Computed values

SevenNet-0 (machine-learned potential) predicts that ScGeSbTe4 (space group Cccm) has a shear modulus (VRH average) of 20.14 GPa, a VRH-averaged elastic modulus E of 51.83 GPa, a highest zone-center phonon frequency of the computed cell of 161.2 1/cm, a relative energy vs. I-4m2 ordering of -15.30 meV atom⁻¹, a ν_VRH of 0.287 and a longitudinal wave velocity of the polycrystalline aggregate of 3.425 km/s.